Y2Ru2Sn(001) surface (space group Immm) was studied in r2SCAN, where its work function φ equals 2.48 eV.

FeNi2Pd3(131) surface (space group Cmmm) was studied in r2SCAN, where its work function φ equals 4.78 eV.

The (11-1) surface of Ag2Te2Se (space group R-3m) was studied in r2SCAN+rVV10, where its work function φ equals 5.17 eV.

The (211) surface of LaIn3 (space group Pm-3m) was studied in r2SCAN, where its work function φ equals 3.58 eV.

Within PBEsol, CoCu12(110) surface (space group Im-3) is found to have a work function φ of 4.30 eV.

Within r2SCAN, V2Re(213) surface (space group I4/mmm) is found to have a work function φ of 4.12 eV.

LaTa2O6(110) surface (space group C2/m) was studied in r2SCAN, where its work function φ equals 3.13 eV.

LiFeIr2(311) surface (space group Fm-3m) was studied in r2SCAN, where its work function φ equals 4.26 eV.

Within r2SCAN, NbFeSn(110) surface (space group F-43m) is found to have a work function φ of 4.39 eV.

Zr7C4N2S2(0001) surface (space group P-3m1) was studied in r2SCAN, where its work function φ equals 6.26 eV.

Os3Si4P3(211) surface (space group Im-3m) was studied in r2SCAN, where its work function φ equals 4.92 eV.

Zr6Ru6OsAl(41-50) surface (space group R-3) was studied in r2SCAN, where its work function φ equals 3.64 eV.

CuTe(10-11) surface (space group R-3m) was studied in r2SCAN+D4, where its work function φ equals 4.92 eV.

Hf5Ru8In5(210) surface (space group I4/m) was studied in r2SCAN, where its work function φ equals 4.07 eV.

Y2Ni2Sn(112) surface (space group Immm) (no spin) was studied in r2SCAN, where its work function φ equals 3.61 eV.

W3Te4(01-12) surface (space group R-3) was studied in r2SCAN+rVV10, where its work function φ equals 5.13 eV.

SmAu4Si2(151) surface (space group Cmmm) was studied in r2SCAN, where its work function φ equals 4.55 eV.

LuRh2Cd2(001) surface (space group I4/mmm) was studied in r2SCAN, where its work function φ equals 3.63 eV.

Within r2SCAN, omega-Hf(11-22) surface is found to have a work function φ of 3.79 eV. Measurements on Hf (P63/mmc) find a work function of 3.53 eV (Richardson plot, bulk metal, thermionic emission).

Within r2SCAN, the (331) surface of Sc2CuAl (space group Fm-3m) is found to have a work function φ of 3.61 eV.

Within RPBE, η2-CuAl(010) surface is found to have a work function φ of 4.52 eV.

Within r2SCAN, the (110) surface of Pt2B (space group Pnnm) is found to have a work function φ of 5.00 eV.

TaVMo4(100) surface (space group Cmmm) was studied in r2SCAN, where its work function φ equals 4.58 eV.

Pt3In2(10-11) surface (space group P63/mmc) was studied in r2SCAN, where its work function φ equals 4.63 eV.

Within r2SCAN, Ni2Ga3(10-10) surface (space group P-3m1) (no spin) is found to have a work function φ of 4.63 eV.

Ti5O4(130) surface (space group I4/m) was studied in r2SCAN, where its work function φ equals 2.65 eV.

Heusler Ni2TaAl(110) surface (no spin) was studied in r2SCAN, where its work function φ equals 4.49 eV.

Zr2Cd3(01-15) surface (space group R-3m) was studied in PBEsol, where its work function φ equals 4.15 eV.

The (111) surface of SmPd2Pb (space group Fm-3m) was studied in r2SCAN, where its work function φ equals 4.25 eV.

Mn3GaGe4(001) surface (space group P-4n2) was studied in r2SCAN, where its work function φ equals 4.11 eV.

HfNi(211) surface (space group Pnma) (no spin) was studied in r2SCAN, where its work function φ equals 3.98 eV.

Within r2SCAN, Zr4SiN3(0001) surface (space group P63/mmc) is found to have a work function φ of 4.74 eV.